Task: estimate the DFT-PBE result for HfNb₅N₆ (#12) (+0.75% uniaxial strain along [100]).
Answer: longest distance from Hf to its first shell of neighbours 2.234 Å and mean transverse strain -0.249 %

Q: What does DFT-PBE give for HfSiO4 (Cmmm)?
A: The longest distance from Hf to its first shell of neighbours is 2.109 Å.

Task: estimate the DFT-PBE result for HfSnS₄ (#65) (-1% biaxial strain in the (001) plane).
Answer: longest distance from Hf to its first shell of neighbours 2.558 Å and strain normal to the (001) plane 0.812 %

Task: estimate the DFT-PBE result for MgHfSi2O7 (C2) (+2.4% biaxial strain in the (010) plane).
Answer: longest distance from Hf to its first shell of neighbours 2.177 Å and strain normal to the (010) plane -1.977 %

Task: estimate the DFT (LDA) result for HfTa3Si4 (Pmma).
Answer: longest distance from Hf to its first shell of neighbours 3.027 Å

Q: What does DFT-PBEsol give for HfNb2TiO8 (Cmm2)?
A: The longest distance from Hf to its first shell of neighbours is 2.082 Å.

Task: estimate the DFT-r2SCAN result for HfZr₃O₈ (#25) (+1.6% biaxial strain in the (100) plane).
Answer: longest distance from Hf to its first shell of neighbours 2.066 Å and strain normal to the (100) plane -1.212 %

Q: What does DFT-PBEsol give for HfTiSiGe (#6) (-1% biaxial strain in the (001) plane)?
A: The longest distance from Hf to its first shell of neighbours is 2.859 Å and the strain normal to the (001) plane is 0.983 %.

Q: What does DFT-PBEsol give for HfZr₂Nb₂N₅ (#8) (+3% uniaxial strain along [010])?
A: The longest distance from Hf to its first shell of neighbours is 2.278 Å and the mean transverse strain is -0.847 %.

Q: What does DFT-PBEsol give for Ti₂TaHfSi₄ (#47) (+1% biaxial strain in the (001) plane)?
A: The longest distance from Hf to its first shell of neighbours is 2.935 Å and the strain normal to the (001) plane is -0.980 %.

Q: What does DFT (LDA) give for HfSiC₂ (#8) (-1% biaxial strain in the (001) plane)?
A: The longest distance from Hf to its first shell of neighbours is 2.394 Å and the strain normal to the (001) plane is 0.654 %.

Q: What does DFT-PBEsol give for Hf₂TiNb₄N₇ (#44)?
A: The longest distance from Hf to its first shell of neighbours is 2.196 Å.

Task: estimate the DFT-PBE result for HfZrGe₂O₈ (#12) (+0.5% uniaxial strain along [010]).
Answer: longest distance from Hf to its first shell of neighbours 2.113 Å and mean transverse strain -0.163 %

Q: What does DFT (LDA) give for Hf₄SO₇ (#1) (-2% uniaxial strain along [010])?
A: The longest distance from Hf to its first shell of neighbours is 2.410 Å and the mean transverse strain is 0.690 %.

Task: estimate the DFT-PBEsol result for KBiHf₂O₆ (#38) (at 15 GPa).
Answer: longest distance from Hf to its first shell of neighbours 2.066 Å and change in volume -7.990 %

Q: What does DFT-PBE give for HfWO4 (P21) (+3% biaxial strain in the (001) plane)?
A: The longest distance from Hf to its first shell of neighbours is 2.215 Å and the strain normal to the (001) plane is -2.912 %.

Task: estimate the DFT-PBE result for HfZrTi₂Si₄ (#6) (+3% uniaxial strain along [001]).
Answer: longest distance from Hf to its first shell of neighbours 2.879 Å and mean transverse strain -0.832 %

Task: estimate the DFT-PBEsol result for ErHfC₄ (#47).
Answer: longest distance from Hf to its first shell of neighbours 2.392 Å

Task: estimate the DFT-PBEsol result for HfTi3Si8 (C222).
Answer: longest distance from Hf to its first shell of neighbours 2.835 Å

Task: estimate the DFT-PBE result for Hf₃ZrN₂ (#38) (-3% biaxial strain in the (001) plane).
Answer: longest distance from Hf to its first shell of neighbours 2.269 Å and strain normal to the (001) plane 1.916 %

Task: estimate the DFT-PBEsol result for polar orthorhombic HfO₂ (#29) (-1% uniaxial strain along [100]).
Answer: longest distance from Hf to its first shell of neighbours 2.212 Å and mean transverse strain 0.269 %

Task: estimate the DFT-PBEsol result for HfTiN₂ (#5) (-2.4% biaxial strain in the (001) plane).
Answer: longest distance from Hf to its first shell of neighbours 2.206 Å and strain normal to the (001) plane 1.973 %

Q: What does DFT-PBE give for Hf₂TiCrN₄ (#10) (+1.5% biaxial strain in the (100) plane)?
A: The longest distance from Hf to its first shell of neighbours is 2.234 Å and the strain normal to the (100) plane is -1.050 %.

Task: estimate the DFT-PBEsol result for HfTiMo₂ (#10) (at 6 GPa).
Answer: longest distance from Hf to its first shell of neighbours 3.190 Å and change in volume -3.094 %

Q: What does DFT-PBE give for Hf₅TaN₆ (#38) (-0.8% biaxial strain in the (001) plane)?
A: The longest distance from Hf to its first shell of neighbours is 2.294 Å and the strain normal to the (001) plane is 0.440 %.

Task: estimate the DFT-r2SCAN result for HfTi₅N₆ (#2).
Answer: longest distance from Hf to its first shell of neighbours 2.178 Å

Q: What does DFT-PBE give for HfZr₂TiO₈ (#35) (+2.4% biaxial strain in the (001) plane)?
A: The longest distance from Hf to its first shell of neighbours is 2.159 Å and the strain normal to the (001) plane is -1.329 %.

Task: estimate the DFT-PBEsol result for PbHf3Se8 (Cmmm).
Answer: longest distance from Hf to its first shell of neighbours 2.727 Å

Task: estimate the DFT-r2SCAN result for HfTiO₄ (#7) (+0.75% uniaxial strain along [001]).
Answer: longest distance from Hf to its first shell of neighbours 2.383 Å and mean transverse strain -0.190 %

Q: What does DFT-PBE give for FeB-type HfSi (Pnma) (+1% uniaxial strain along [100])?
A: The longest distance from Hf to its first shell of neighbours is 2.911 Å and the mean transverse strain is -0.289 %.

Q: What does DFT-PBE give for Hf₄PtSi₃ (#6) (+3% biaxial strain in the (001) plane)?
A: The longest distance from Hf to its first shell of neighbours is 2.997 Å and the strain normal to the (001) plane is -2.987 %.

Task: estimate the DFT-PBE result for Hf3CoNiSi3 (Amm2) (-1.6% biaxial strain in the (001) plane).
Answer: longest distance from Hf to its first shell of neighbours 3.401 Å and strain normal to the (001) plane 1.523 %